Formula	Space group	System	Theory	Remark	Result
spinel Sn3N4	-	positive charge carriers (holes)	r2SCAN + spin-orbit coupling	The undoped crystal's own electrons and holes change the coefficient by 10 μV/K or more up to 10¹⁹ per cm³ at 900 K, and the second set's often at heavier doping and lower temperature too. Those values, of which some even have their sign reversed, hang on the gap, and on giving electrons and holes the same relaxation time. r2SCAN usually makes a gap too narrow. HSE06 gives these bands a gap of 1.64 eV	absolute Seebeck coefficient S(T = 300 K) at doping level N = 1e+18 cm⁻³ 840 μV K⁻¹; absolute Seebeck coefficient S(T = 300 K) at doping level N = 1e+19 cm⁻³ 642 μV K⁻¹; absolute Seebeck coefficient S(T = 300 K) at doping level N = 1e+20 cm⁻³ 444 μV K⁻¹; absolute Seebeck coefficient S(T = 300 K) at doping level N = 1e+21 cm⁻³ 246 μV K⁻¹
orthorhombic IO2F	P212121, no. 19	electrons in the conduction band	HSE06 + spin-orbit coupling	-	absolute Seebeck coefficient S(T = 300 K) at doping level N = 1e+18 cm⁻³ -536 μV K⁻¹; absolute Seebeck coefficient S(T = 300 K) at doping level N = 1e+19 cm⁻³ -338 μV K⁻¹; absolute Seebeck coefficient S(T = 300 K) at doping level N = 1e+20 cm⁻³ -144 μV K⁻¹; absolute Seebeck coefficient S(T = 300 K) at doping level N = 1e+21 cm⁻³ -34 μV K⁻¹
rhombohedral Sr2Mg(BO3)2	R-3m, no. 166	positive charge carriers (holes)	r2SCAN + spin-orbit coupling	-	absolute Seebeck coefficient S(T = 300 K) at doping level N = 1e+18 cm⁻³ 552 μV K⁻¹; absolute Seebeck coefficient S(T = 300 K) at doping level N = 1e+19 cm⁻³ 355 μV K⁻¹; absolute Seebeck coefficient S(T = 300 K) at doping level N = 1e+20 cm⁻³ 171 μV K⁻¹; absolute Seebeck coefficient S(T = 300 K) at doping level N = 1e+21 cm⁻³ 50 μV K⁻¹
hexagonal Al4SiC4	-	electrons in the conduction band	r2SCAN + spin-orbit coupling	-	absolute Seebeck coefficient S(T = 300 K) at doping level N = 1e+18 cm⁻³ -459 μV K⁻¹; absolute Seebeck coefficient S(T = 300 K) at doping level N = 1e+19 cm⁻³ -265 μV K⁻¹; absolute Seebeck coefficient S(T = 300 K) at doping level N = 1e+20 cm⁻³ -102 μV K⁻¹; absolute Seebeck coefficient S(T = 300 K) at doping level N = 1e+21 cm⁻³ -26 μV K⁻¹
monoclinic Ag3Sc(PO4)2	C2/m, no. 12	electrons in the conduction band	r2SCAN + spin-orbit coupling	-	absolute Seebeck coefficient S(T = 300 K) at doping level N = 1e+18 cm⁻³ -433 μV K⁻¹; absolute Seebeck coefficient S(T = 300 K) at doping level N = 1e+19 cm⁻³ -240 μV K⁻¹; absolute Seebeck coefficient S(T = 300 K) at doping level N = 1e+20 cm⁻³ -85 μV K⁻¹; absolute Seebeck coefficient S(T = 300 K) at doping level N = 1e+21 cm⁻³ -20 μV K⁻¹
Mg2Te3O8	C2/c	electrons	r2SCAN + spin-orbit coupling	-	absolute Seebeck coefficient S(T = 300 K) at doping level N = 1e+18 cm⁻³ -632 μV K⁻¹; absolute Seebeck coefficient S(T = 300 K) at doping level N = 1e+19 cm⁻³ -435 μV K⁻¹; absolute Seebeck coefficient S(T = 300 K) at doping level N = 1e+20 cm⁻³ -249 μV K⁻¹; absolute Seebeck coefficient S(T = 300 K) at doping level N = 1e+21 cm⁻³ -109 μV K⁻¹
cubic Ba2ZrSnO6	Fm-3m, no. 225	positive charge carriers (holes)	HSE06 + spin-orbit coupling	-	absolute Seebeck coefficient S(T = 300 K) at doping level N = 1e+18 cm⁻³ 734 μV K⁻¹; absolute Seebeck coefficient S(T = 300 K) at doping level N = 1e+19 cm⁻³ 536 μV K⁻¹; absolute Seebeck coefficient S(T = 300 K) at doping level N = 1e+20 cm⁻³ 340 μV K⁻¹; absolute Seebeck coefficient S(T = 300 K) at doping level N = 1e+21 cm⁻³ 155 μV K⁻¹
beta-Hf2O(PO4)2	-	positive charge carriers (holes)	r2SCAN + spin-orbit coupling	-	absolute Seebeck coefficient S(T = 300 K) at doping level N = 1e+18 cm⁻³ 678 μV K⁻¹; absolute Seebeck coefficient S(T = 300 K) at doping level N = 1e+19 cm⁻³ 480 μV K⁻¹; absolute Seebeck coefficient S(T = 300 K) at doping level N = 1e+20 cm⁻³ 283 μV K⁻¹; absolute Seebeck coefficient S(T = 300 K) at doping level N = 1e+21 cm⁻³ 103 μV K⁻¹
rhombohedral K3AuSe2	R-3c, no. 167	electrons in the conduction band	r2SCAN + spin-orbit coupling	-	absolute Seebeck coefficient S(T = 300 K) at doping level N = 1e+18 cm⁻³ -420 μV K⁻¹; absolute Seebeck coefficient S(T = 300 K) at doping level N = 1e+19 cm⁻³ -228 μV K⁻¹; absolute Seebeck coefficient S(T = 300 K) at doping level N = 1e+20 cm⁻³ -76 μV K⁻¹
L12 TaIr3	Pm-3m, no. 221	positive charge carriers (holes)	r2SCAN + spin-orbit coupling	The undoped crystal's own electrons and holes change the coefficient by 10 μV/K or more up to 10²¹ per cm³ at 300 K, up to 10²¹ at 600 K and up to 10²¹ at 900 K, and the second set's often at heavier doping and lower temperature too. Those values, of which some even have their sign reversed, hang on the overlap, and on giving electrons and holes the same relaxation time	absolute Seebeck coefficient S(T = 300 K) at doping level N = 1e+18 cm⁻³ -1 μV K⁻¹; absolute Seebeck coefficient S(T = 300 K) at doping level N = 1e+19 cm⁻³ -1 μV K⁻¹; absolute Seebeck coefficient S(T = 300 K) at doping level N = 1e+20 cm⁻³ -1 μV K⁻¹; absolute Seebeck coefficient S(T = 300 K) at doping level N = 1e+21 cm⁻³ -1 μV K⁻¹
Mg2TaN3	C2/m	holes	HSE06 + spin-orbit coupling	-	absolute Seebeck coefficient S(T = 300 K) at doping level N = 1e+18 cm⁻³ 468 μV K⁻¹; absolute Seebeck coefficient S(T = 300 K) at doping level N = 1e+19 cm⁻³ 277 μV K⁻¹; absolute Seebeck coefficient S(T = 300 K) at doping level N = 1e+20 cm⁻³ 138 μV K⁻¹; absolute Seebeck coefficient S(T = 300 K) at doping level N = 1e+21 cm⁻³ 72 μV K⁻¹
tetragonal BaRh2Ge2	I4/mmm, no. 139	electrons in the conduction band	r2SCAN + spin-orbit coupling	The undoped crystal's own electrons and holes change the coefficient by 10 μV/K or more up to 10²⁰ per cm³ at 300 K, up to 10²¹ at 600 K and up to 10²¹ at 900 K, and the second set's often at heavier doping and lower temperature too. Those values hang on the overlap, and on giving electrons and holes the same relaxation time. HSE06 gives these bands no gap	absolute Seebeck coefficient S(T = 300 K) at doping level N = 1e+18 cm⁻³ -1 μV K⁻¹; absolute Seebeck coefficient S(T = 300 K) at doping level N = 1e+19 cm⁻³ -1 μV K⁻¹; absolute Seebeck coefficient S(T = 300 K) at doping level N = 1e+20 cm⁻³ -1 μV K⁻¹; absolute Seebeck coefficient S(T = 300 K) at doping level N = 1e+21 cm⁻³ -4 μV K⁻¹
tetragonal Al2SbP	I-42d, no. 122	electrons in the conduction band	r2SCAN + spin-orbit coupling	-	absolute Seebeck coefficient S(T = 300 K) at doping level N = 1e+18 cm⁻³ -458 μV K⁻¹; absolute Seebeck coefficient S(T = 300 K) at doping level N = 1e+19 cm⁻³ -267 μV K⁻¹; absolute Seebeck coefficient S(T = 300 K) at doping level N = 1e+20 cm⁻³ -108 μV K⁻¹; absolute Seebeck coefficient S(T = 300 K) at doping level N = 1e+21 cm⁻³ -30 μV K⁻¹
trigonal W3MoSe4S4	P3m1, no. 156	positive charge carriers (holes)	HSE06 + spin-orbit coupling	-	absolute Seebeck coefficient S(T = 300 K) at doping level N = 1e+18 cm⁻³ 405 μV K⁻¹; absolute Seebeck coefficient S(T = 300 K) at doping level N = 1e+19 cm⁻³ 208 μV K⁻¹; absolute Seebeck coefficient S(T = 300 K) at doping level N = 1e+20 cm⁻³ 53 μV K⁻¹; absolute Seebeck coefficient S(T = 300 K) at doping level N = 1e+21 cm⁻³ 29 μV K⁻¹
Bi4Te5Se	C2/m	electrons	r2SCAN + spin-orbit coupling	The undoped crystal's own electrons and holes change the coefficient by 10 μV/K or more up to 10²⁰ per cm³ at 300 K, up to 10²⁰ at 600 K and up to 10²¹ at 900 K, and the second set's often at heavier doping and lower temperature too. Those values hang on the overlap, and on giving electrons and holes the same relaxation time. r2SCAN can close a real gap. HSE06 gives these bands no gap	absolute Seebeck coefficient S(T = 300 K) at doping level N = 1e+18 cm⁻³ -15 μV K⁻¹; absolute Seebeck coefficient S(T = 300 K) at doping level N = 1e+19 cm⁻³ -16 μV K⁻¹; absolute Seebeck coefficient S(T = 300 K) at doping level N = 1e+20 cm⁻³ -19 μV K⁻¹; absolute Seebeck coefficient S(T = 300 K) at doping level N = 1e+21 cm⁻³ -29 μV K⁻¹
monoclinic BaGa4O7	C2/c, no. 15	positive charge carriers (holes)	r2SCAN + spin-orbit coupling	-	absolute Seebeck coefficient S(T = 300 K) at doping level N = 1e+18 cm⁻³ 688 μV K⁻¹; absolute Seebeck coefficient S(T = 300 K) at doping level N = 1e+19 cm⁻³ 490 μV K⁻¹; absolute Seebeck coefficient S(T = 300 K) at doping level N = 1e+20 cm⁻³ 289 μV K⁻¹; absolute Seebeck coefficient S(T = 300 K) at doping level N = 1e+21 cm⁻³ 74 μV K⁻¹
hexagonal IrAl3	P63/mmc, no. 194	positive charge carriers (holes)	HSE06 + spin-orbit coupling	-	absolute Seebeck coefficient S(T = 300 K) at doping level N = 1e+18 cm⁻³ -4 μV K⁻¹; absolute Seebeck coefficient S(T = 300 K) at doping level N = 1e+19 cm⁻³ -4 μV K⁻¹; absolute Seebeck coefficient S(T = 300 K) at doping level N = 1e+20 cm⁻³ -4 μV K⁻¹; absolute Seebeck coefficient S(T = 300 K) at doping level N = 1e+21 cm⁻³ -4 μV K⁻¹
CdSnSbAs	I212121	electrons	HSE06 + spin-orbit coupling	-	absolute Seebeck coefficient S(T = 300 K) at doping level N = 1e+18 cm⁻³ -76 μV K⁻¹; absolute Seebeck coefficient S(T = 300 K) at doping level N = 1e+19 cm⁻³ -36 μV K⁻¹
tetragonal Cu2HgO4	I41/a, no. 88	positive charge carriers (holes)	r2SCAN + spin-orbit coupling	The undoped crystal's own electrons and holes change the coefficient by 10 μV/K or more up to 10²⁰ per cm³ at 600 K and up to 10²¹ at 900 K, and the second set's often at heavier doping and lower temperature too. Those values, of which some even have their sign reversed, hang on the gap, and on giving electrons and holes the same relaxation time. r2SCAN usually makes a gap too narrow. HSE06 gives these bands a gap of 1.58 eV	absolute Seebeck coefficient S(T = 300 K) at doping level N = 1e+18 cm⁻³ 671 μV K⁻¹; absolute Seebeck coefficient S(T = 300 K) at doping level N = 1e+19 cm⁻³ 477 μV K⁻¹; absolute Seebeck coefficient S(T = 300 K) at doping level N = 1e+20 cm⁻³ 286 μV K⁻¹; absolute Seebeck coefficient S(T = 300 K) at doping level N = 1e+21 cm⁻³ 134 μV K⁻¹
orthorhombic MgPd2PtO6	Cmmm, no. 65	electrons in the conduction band	r2SCAN + spin-orbit coupling	The undoped crystal's own electrons and holes change the coefficient by 10 μV/K or more up to 10²⁰ per cm³ at 300 K, up to 10²¹ at 600 K and up to 10²¹ at 900 K, and the second set's often at heavier doping and lower temperature too. Those values, of which some even have their sign reversed, hang on the gap, and on giving electrons and holes the same relaxation time. r2SCAN usually makes a gap too narrow. HSE06 gives these bands a gap of 0.32 eV	absolute Seebeck coefficient S(T = 300 K) at doping level N = 1e+18 cm⁻³ 102 μV K⁻¹; absolute Seebeck coefficient S(T = 300 K) at doping level N = 1e+19 cm⁻³ 90 μV K⁻¹; absolute Seebeck coefficient S(T = 300 K) at doping level N = 1e+20 cm⁻³ -36 μV K⁻¹; absolute Seebeck coefficient S(T = 300 K) at doping level N = 1e+21 cm⁻³ -91 μV K⁻¹
monoclinic BaGaH5	P21, no. 4	positive charge carriers (holes)	HSE06 + spin-orbit coupling	-	absolute Seebeck coefficient S(T = 300 K) at doping level N = 1e+18 cm⁻³ 484 μV K⁻¹; absolute Seebeck coefficient S(T = 300 K) at doping level N = 1e+19 cm⁻³ 289 μV K⁻¹; absolute Seebeck coefficient S(T = 300 K) at doping level N = 1e+20 cm⁻³ 117 μV K⁻¹; absolute Seebeck coefficient S(T = 300 K) at doping level N = 1e+21 cm⁻³ 36 μV K⁻¹
RbNaLi6Si2O8	C2/m	holes	r2SCAN + spin-orbit coupling	The holes are so heavy that they may hop rather than move in bands, which the calculation assumes	absolute Seebeck coefficient S(T = 300 K) at doping level N = 1e+18 cm⁻³ 730 μV K⁻¹; absolute Seebeck coefficient S(T = 300 K) at doping level N = 1e+19 cm⁻³ 531 μV K⁻¹; absolute Seebeck coefficient S(T = 300 K) at doping level N = 1e+20 cm⁻³ 333 μV K⁻¹; absolute Seebeck coefficient S(T = 300 K) at doping level N = 1e+21 cm⁻³ 135 μV K⁻¹
rhombohedral Ag3VSe3S	R3m, no. 160	positive charge carriers (holes)	r2SCAN + spin-orbit coupling	The undoped crystal's own electrons and holes change the coefficient by 10 μV/K or more up to 10¹⁸ per cm³ at 600 K and up to 10¹⁹ at 900 K, and the second set's often at heavier doping and lower temperature too. Those values hang on the gap, and on giving electrons and holes the same relaxation time. r2SCAN usually makes a gap too narrow. HSE06 gives these bands a gap of 1.53 eV	absolute Seebeck coefficient S(T = 300 K) at doping level N = 1e+18 cm⁻³ 501 μV K⁻¹; absolute Seebeck coefficient S(T = 300 K) at doping level N = 1e+19 cm⁻³ 312 μV K⁻¹; absolute Seebeck coefficient S(T = 300 K) at doping level N = 1e+20 cm⁻³ 172 μV K⁻¹; absolute Seebeck coefficient S(T = 300 K) at doping level N = 1e+21 cm⁻³ 67 μV K⁻¹
rhombohedral Sn3S4	R-3m, no. 166	positive charge carriers (holes)	HSE06 + spin-orbit coupling	-	absolute Seebeck coefficient S(T = 300 K) at doping level N = 1e+18 cm⁻³ 10 μV K⁻¹; absolute Seebeck coefficient S(T = 300 K) at doping level N = 1e+19 cm⁻³ 10 μV K⁻¹; absolute Seebeck coefficient S(T = 300 K) at doping level N = 1e+20 cm⁻³ 12 μV K⁻¹; absolute Seebeck coefficient S(T = 300 K) at doping level N = 1e+21 cm⁻³ 9 μV K⁻¹